First-principles data

Compound	Symmetry	Functional	net magnetic moment μ [μB/atom]
tetragonal Ba2F8PuTl	I-4m2, #119	r2SCAN meta-GGA	0.00
orthorhombic CoGa6Ru5	Immm, #71	r2SCAN meta-GGA	0.00
hexagonal GaGeN2V4	P-6m2, #187	r2SCAN meta-GGA	0.04
tetragonal InIr2Y3	P4/mmm, #123	r2SCAN meta-GGA	0.00
orthorhombic Cu2F8Pa	Fmm2, #42	r2SCAN+U	0.09
hexagonal In2IrLa6	P-62m, #189	r2SCAN meta-GGA	0.09
Y2ScIn2	Immm	r2SCAN meta-GGA	0.24
monoclinic Cl4InPu	C2/c, #15	r2SCAN+rVV10	0.83
monoclinic CoNbRu	C2/m, #12	r2SCAN meta-GGA	0.00
cubic Cl15NPa6	Im-3m, #229	r2SCAN+rVV10	0.18
V6NiIr5	P2/m	r2SCAN meta-GGA	0.00
La6InAl	P4/mmm	r2SCAN meta-GGA	0.14
Cr4Pt15Cu	P4/mmm	r2SCAN meta-GGA	0.00
tetragonal CaLa2Mg5	I4/mmm, #139	r2SCAN meta-GGA	0.05
hexagonal FeHf6Sb2	P-62m, #189	r2SCAN meta-GGA	0.00
CuNiPdO4	Imma	r2SCAN+U	0.00
triclinic Ni7O21Sr9	P1, #1	r2SCAN+U	0.05
tetragonal CrRuV2	P4/mmm, #123	r2SCAN meta-GGA	0.01
orthorhombic KO5PuRb2	Immm, #71	r2SCAN meta-GGA	0.00
tetragonal EuGaRu	P4/nmm, #129	r2SCAN meta-GGA	2.31
ZrCo2Sn2	Pmmn	r2SCAN meta-GGA	0.00
Mg3MnN3	Cmcm	r2SCAN meta-GGA	0.00
trigonal Cl6PbU	P-31c, #163	r2SCAN+U	0.25
MnFe5Al4	Pmm2	r2SCAN meta-GGA	0.00
monoclinic CuO8P2Sb	P2_1/m, #11	r2SCAN meta-GGA	0.00
hexagonal AuC3Ta2V2	P6_3/mmc, #194	r2SCAN meta-GGA	0.00
monoclinic CaCoZn	Cm, #8	r2SCAN meta-GGA	0.45
orthorhombic CrSn2	Fddd, #70	r2SCAN meta-GGA	0.00
Ba2CaCuGa2F14	C2/c	r2SCAN+U	0.05
orthorhombic Cr5FeTa6	Immm, #71	r2SCAN meta-GGA	0.25
trigonal Ba3NpO9Zr2	P-3m1, #164	r2SCAN meta-GGA	0.00
cubic Ag3CaO12Rh4	Im-3, #204	r2SCAN meta-GGA	0.05